Computed values

According to WC, Zr$_{3}$Hf$_{3}$N$_{8}$ (R$\bar{3}$m, rhombohedral) has a cell volume per atom of 13 Å³ per atom.
At the GGA-PBEsol level, Fe$_{8}$Co$_{5}$Ni$_{3}$ (P2/m, monoclinic) (+1.6% biaxial strain in the (001) plane) shows a theoretical E$_{g}$ of 0.0 eV.
At the DFT-LDA level, sodium antimonate (Pm$\bar{3}$m, cubic) (remark: doubtful) shows an average DOS within approximately ±0.2 eV of the Fermi level of 0.032 states/eV per atom.
According to GGA-PBEsol, a sheet of PtSe2 has a cell parameter a of 3.698 Å, a ⟨d$_{NN}$⟩ of 2.500 Å and a vertical distance between the top and bottom atoms of 2.599 Å.